Calculated properties

Calculations on SiSnO4 in Cmmm with HSE06 (remark: doubtful: it includes the strain energy of another functional's geometry) yield an energy of formation of -2.08 eV per atom.
Calculations on Ca4Au4BiSb3 in P-43m (at the lattice parameters of Sr4Au4BiSb3) with r2SCAN+SOC yield a density of states within about 0.4 eV of the Fermi level of 0.110 states/eV per atom.
Calculations on AgInTe2O8 in C2/m with revTPSS yield a volume of 16.4 Å³ per atom.
Calculations on V4GaGe in P4/mmm (+1% equibiaxial strain in (001)) with AM05 yield a theoretical band gap of 0.00 eV.